{"formula": "Ga6AlN3As4", "sg": "R3m, #160", "case": "with the lattice vectors of Ga6AlN3P4", "xc": "r2SCAN", "N(E) within ~0.4 eV of EF [states/eV per atom]": 0.065}
{"formula": "Sc3InO", "sg": "Pm-3m", "xc": "PBEsol", "remark": "without LO-TO splitting", "maximum zone-center phonon frequency (no LO-TO splitting) [cm-1]": 471}
{"formula": "Ba5As2OSe", "sg": "P4/mmm, #123", "xc": "RS-DDH", "computed minimum vertical band gap [eV]": 1.204}
{"formula": "Hf2Ti2SnS10", "sg": "C2/m, #12", "xc": "rev-vdW-DF2", "remark": "doubtful", "conduction-band effective mass [m_0]": 0.67}